{"formula": "gas-phase oxidative addition WCp2 + SiH2Cl2 → WH(SiHCl2)Cp2", "xc": "PBE0-D3(BJ)//ωB97X-D3(BJ)", "remark": "the same calculation in ωB97M-V missed its lab check on activation energies; part of the path wasn't followed, so the barrier may be higher; strong spin-orbit coupling is left out", "activation enthalpy at 298 K (from separated reactants, triplet path) [kJ/mol]": -16.4}
{"formula": "gas-phase reaction Pt(MeCp)Me3 + HF → PtMe3F + MeCpH", "xc": "PBE0-D3(BJ)", "remark": "not checked against measurements; the saddle lies below the separated products; the barrier from the reactants' complex may be much higher", "activation enthalpy at 298 K (one step, from separated reactants) [kJ/mol]": 52.2, "activation entropy at 298 K and 1 bar (one step, from separated reactants) [J/(mol K)]": -147}
{"formula": "the gas-phase reaction SbF3 + H2O → SbF2(OH) + HF", "xc": "ωB97M-V//PBE0-D3(BJ)", "remark": "not checked against measurements; the saddle lies below the separated products; the barrier from the reactants' complex may be much higher", "activation enthalpy at 298 K (one step, from separated reactants) [kJ/mol]": 26.4, "Gibbs energy of activation at 298 K and 1 bar (one step, from separated reactants) [kJ/mol]": 69, "Gibbs energy of activation at 500 K and 1 bar (one step, from separated reactants) [kJ/mol]": 99, "Gibbs energy of activation at 700 K and 1 bar (one step, from separated reactants) [kJ/mol]": 129}
{"formula": "gas-phase reaction cyclo[C(CH2CH3)CH2CH2CH2CH] → cyclo[C(CH2CH3)CHCH2CHCH] + H2", "xc": "CCSD(T)//PBE0-D3(BJ)", "remark": "the same calculation in ωB97M-V missed its lab check on main-group barriers", "activation enthalpy at 298 K (one step) [kJ/mol]": 248.0}
{"formula": "the gas-phase addition OsO4 + NH3 → OsO3(NH2)(OH)", "xc": "PBE0-D3(BJ)//ωB97X-D3(BJ)", "remark": "not checked against measurements", "activation enthalpy at 298 K (from separated reactants, singlet path) [kJ/mol]": 113.1}
{"formula": "gas-phase reaction TiCp2Et2 → TiCp2HEt + C2H4", "xc": "CCSD(T)//PBE0-D3(BJ)", "remark": "not checked against measurements", "activation enthalpy at 298 K (one step) [kJ/mol]": 125.6}
{"formula": "gas-phase reaction AlH2(OiPr) → AlH3 + Me2CO", "xc": "ωB97M-V//PBE0-D3(BJ)", "remark": "not checked against measurements; the saddle lies below the separated products", "activation enthalpy at 298 K (one step) [kJ/mol]": 126.3, "Gibbs energy of activation at 298 K and 1 bar (one step) [kJ/mol]": 128, "Gibbs energy of activation at 500 K and 1 bar (one step) [kJ/mol]": 128, "Gibbs energy of activation at 700 K and 1 bar (one step) [kJ/mol]": 129}
{"formula": "gas-phase reaction TaEt5 + H2O → TaEt4(OH) + C2H6", "xc": "ωB97M(2)//PBE0-D3(BJ)", "remark": "not checked against measurements; the barrier from the reactants' complex may be much higher", "activation enthalpy at 298 K (one step, from separated reactants) [kJ/mol]": 16.1}
{"formula": "gas-phase silylation Pt(CH3)3Cp + Si2H6 → Pt(SiH3)(CH3)2Cp + SiH3CH3", "xc": "PBE0-D3(BJ)//ωB97X-D3(BJ)", "remark": "not checked against measurements; part of the path wasn't followed, so the barrier may be higher", "activation enthalpy at 298 K (from separated reactants, singlet path) [kJ/mol]": 125.8}
{"formula": "gas-phase reaction Al(CH3)3 + HOSiH2OSiH2OH → Al(OSiH2OSiH2OH)(CH3)2 + CH4", "case": "second reactant: a molecular model of a pair of neighbouring silanols; surface modeled: silica", "xc": "ωB97M-V//ωB97X-D3(BJ)", "remark": "not checked against measurements; a proton relay through the neighboring OH wasn't searched, and can be far lower", "activation enthalpy at 298 K (from separated reactants, singlet path) [kJ/mol]": -30.2}
{"formula": "gas-phase reaction GeH3(OMe) → GeH4 + HCHO", "xc": "PBE0-D3(BJ)", "remark": "not checked against measurements; a structure keeps a stray imaginary mode", "activation enthalpy at 298 K (one step) [kJ/mol]": 268.9, "activation entropy at 298 K and 1 bar (one step) [J/(mol K)]": -5}
{"formula": "gas-phase reaction In(CH3)3 + HCl → In(CH3)2Cl + CH4", "xc": "ωB97M-V//ωB97X-D3(BJ)", "remark": "this method missed its lab check on activation energies", "activation enthalpy at 298 K (from separated reactants, singlet path) [kJ/mol]": 10.6}
{"formula": "gas-phase reaction GeH3(OtBu) → GeH2 + tBuOH", "xc": "r2SCAN-D4//PBE0-D3(BJ)", "remark": "not checked against measurements", "activation enthalpy at 298 K (one step) [kJ/mol]": 212.6}
{"formula": "the gas-phase protolysis Ru(C2H5)Cp(CO)2 + CH3OH → Ru(C2H5)(CH3O)(CO)2 + CpH", "xc": "PBE0-D3(BJ)//ωB97X-D3(BJ)", "remark": "the same calculation in ωB97M-V missed its lab check on activation energies; the saddle lies below the separated products; part of the path wasn't followed, so the barrier may be higher", "activation enthalpy at 298 K (from separated reactants, singlet path) [kJ/mol]": 122.5}
{"formula": "the gas-phase reaction SiMe3(NHSiMe3) + H2O → SiMe2(NHSiMe3)(OH) + CH4", "xc": "PBE0-D3(BJ)", "remark": "not checked against measurements; the barrier from the reactants' complex may be much higher", "activation enthalpy at 298 K (one step, from separated reactants) [kJ/mol]": 172.9, "activation entropy at 298 K and 1 bar (one step, from separated reactants) [J/(mol K)]": -167}
{"formula": "gas-phase reaction La(OiPr)3 + NH3 → La(NH2)(OiPr)2 + iPrOH", "xc": "CCSD(T)//PBE0-D3(BJ)", "remark": "not checked against measurements; the saddle lies below the separated products; the reactants first form a complex; the barrier from the reactants' complex may be much higher", "activation enthalpy at 298 K (one step, from separated reactants) [kJ/mol]": -9.4}
{"formula": "the gas-phase ligand exchange TaCl5 + Si2H6 → TaHCl4 + SiH3SiH2Cl", "xc": "r2SCAN-D4//ωB97X-D3(BJ)", "remark": "not checked against measurements", "activation enthalpy at 298 K (from separated reactants, singlet path) [kJ/mol]": 76.5}
{"formula": "gas-phase reaction Ag(OMe) → AgH + HCHO", "xc": "CCSD(T)//PBE0-D3(BJ)", "remark": "not checked against measurements", "activation enthalpy at 298 K (one step) [kJ/mol]": 114.9}
{"formula": "gas-phase reaction WO(OtBu)4 → WO(OH)(OtBu)3 + Me2C=CH2", "xc": "ωB97M-V", "remark": "not checked against measurements", "activation enthalpy at 298 K (one step) [kJ/mol]": 187.6, "Gibbs energy of activation at 298 K and 1 bar (one step) [kJ/mol]": 181, "Gibbs energy of activation at 500 K and 1 bar (one step) [kJ/mol]": 178, "Gibbs energy of activation at 700 K and 1 bar (one step) [kJ/mol]": 175, "activation entropy at 298 K and 1 bar (one step) [J/(mol K)]": 21}
{"formula": "gas-phase reaction MoO2Br2 + SiF(OH)(OSiH3)2 → MoO2(OSiF(OSiH3)2)Br + HBr", "case": "second reactant: a molecular model of a silanol beside a fluoride; surface modeled: silica", "xc": "PBE0-D3(BJ)//ωB97X-D3(BJ)", "remark": "not checked against measurements", "activation enthalpy at 298 K (from separated reactants, singlet path) [kJ/mol]": 31.4}
{"formula": "ScCl2 + SiH3Cl abstraction channel of the gas-phase ScCl3 + SiH3 reaction", "xc": "PW6B95-D3(BJ)//ωB97X-D3(BJ)", "remark": "the same calculation in ωB97M-V missed its lab check on activation energies; the saddle lies below the separated products", "activation enthalpy at 298 K (from separated reactants, doublet path) [kJ/mol]": -28.7}
{"formula": "gas-phase reaction Hhfac → CF3CCC(CF3)O + H2O", "case": "Hhfac: hexafluoroacetylacetone (enol), hfac: hexafluoroacetylacetonate", "xc": "RPBE//PBE0-D3(BJ)", "remark": "the same calculation in ωB97M-V missed its lab check on main-group barriers", "activation enthalpy at 298 K (one step) [kJ/mol]": 331.2}
{"formula": "the gas-phase reaction PH2(vinyl) → PH3 + C2H2", "xc": "ωB97M(2)//PBE0-D3(BJ)", "remark": "not checked against measurements", "activation enthalpy at 298 K (one step) [kJ/mol]": 325.0}
{"formula": "gas-phase reaction Si(iBu)(OMe)3 → SiH(OMe)3 + Me2C=CH2", "xc": "CCSD(T)//PBE0-D3(BJ)", "remark": "not checked against measurements", "activation enthalpy at 298 K (one step) [kJ/mol]": 308.3}
{"formula": "gas-phase reaction SeH(OMe) → SeH2 + HCHO", "xc": "ωB97M-V", "remark": "not checked against measurements", "activation enthalpy at 298 K (one step) [kJ/mol]": 267.8, "Gibbs energy of activation at 298 K and 1 bar (one step) [kJ/mol]": 272, "Gibbs energy of activation at 500 K and 1 bar (one step) [kJ/mol]": 275, "Gibbs energy of activation at 700 K and 1 bar (one step) [kJ/mol]": 278, "activation entropy at 298 K and 1 bar (one step) [J/(mol K)]": -14}
{"formula": "gas-phase reaction SiH3(SH) → SiH2 + H2S", "xc": "PBE0-D3(BJ)", "remark": "not checked against measurements; the saddle lies below the separated products", "activation enthalpy at 298 K (one step) [kJ/mol]": 248.3, "activation entropy at 298 K and 1 bar (one step) [J/(mol K)]": 9}
{"formula": "gas-phase reaction W(OEt)5 → WH(OEt)4 + MeCHO", "xc": "ωB97M(2)//PBE0-D3(BJ)", "remark": "not checked against measurements; the saddle lies below the separated products", "activation enthalpy at 298 K (one step) [kJ/mol]": 163.4}
{"formula": "reaction SiCl(CH3)3(g) + Si2H6(g) → CH3Si(CH3)2SiH3(g) + SiH3Cl(g)", "xc": "CCSD(T)//ωB97X-D3(BJ)", "remark": "not checked against measurements", "activation enthalpy at 298 K (from separated reactants, singlet path) [kJ/mol]": 277.4}
{"formula": "gas-phase reaction cyclo[C(CH3)(SiCl3)CHCHCHCH] → cyclo[C(CH2)CHCHCHCH] + SiHCl3", "xc": "RPBE//PBE0-D3(BJ)", "remark": "the same calculation in ωB97M-V missed its lab check on main-group barriers", "activation enthalpy at 298 K (one step) [kJ/mol]": 295.2}
{"formula": "gas-phase reaction ZnMe(vinyl) → ZnHMe + C2H2", "xc": "r2SCAN-D4//PBE0-D3(BJ)", "remark": "not checked against measurements", "activation enthalpy at 298 K (one step) [kJ/mol]": 220.6}
{"formula": "gas-phase reaction SiH3Me → SiHMe + H2", "xc": "PBE0-D3(BJ)", "remark": "the same calculation in ωB97M-V missed its lab check; the saddle lies below the separated products", "activation enthalpy at 298 K (one step) [kJ/mol]": 242.5, "activation entropy at 298 K and 1 bar (one step) [J/(mol K)]": 17}
{"formula": "the gas-phase oxidative addition Rh(MeCp) + H2O → RhH(MeCp)(OH)", "xc": "ωB97M-V//ωB97X-D3(BJ)", "remark": "this method missed its lab check on activation energies", "activation enthalpy at 298 K (from separated reactants, triplet path) [kJ/mol]": 53.1}